DFT results

fluorinated m-ZrO2(-111) slab with 18.0 F atoms per nm² of surface, surface F atom (bonded to 3 Zr; 1.5 Å below the surface's top heavy atom; one of 3 alike)
functional: PBEsol ΔSCF on r2SCAN+rVV10 geometries
remark: its lab check passed, but had no case like this; the surface is metastable, as it has a lower form
F 1s binding energy (referenced to the vacuum level, calibrated to one measured line): 693.28 eV